First-principles data

- hydroxylated m-HfO2(-111) slab with 2.3 singly coordinated and 2.3 bridge-bonded OH groups per nm² of surface, Hf atom (in C12H27HfO3; bonded to 3 O, and to 2 O of the surface) of the adsorbed product of the step O-H* + Hf(OtBu)4 → O-Hf(OtBu)3* + tBuOH, areal coverage of 0.76 per square nanometer: r2SCAN on r2SCAN+rVV10 geometries (remark: the product may have lower forms) ground-state QTAIM charge of Hf 2.54 e, atoms-in-molecules (AIM) charge on Hf with the core vacancy present and its charge counted 2.67 e, number of electrons gained by the adsorbate on core-hole formation from Bader analysis, which overestimates the charge transfer 0.39